Calculated properties

compound	case	functional	remark	binding energy (positive if bound) relative to 2 separate atoms of interstitial H 5.0 Å into the Al0.25Ga0.75N (Fermi level at the VBM of Al0.25Ga0.75N) [eV]
V_N carrying 2 extra H atoms near the Al2O3/Al0.25Ga0.75N(0001) heterointerface	Ga-face Al0.25Ga0.75N(0001)/Al2O3, interface no. 1, 1.5 Å on the Al0.25Ga0.75N side	HSE06	one site in one model; the defect moves or rebonds away from this site; includes a wider rearrangement of the stack; a lower state of another sort isn't counted; an unsure charge correction; the passivant doesn't stay bonded at the defect; its depth differs with its charge; not checked against measurements	1.24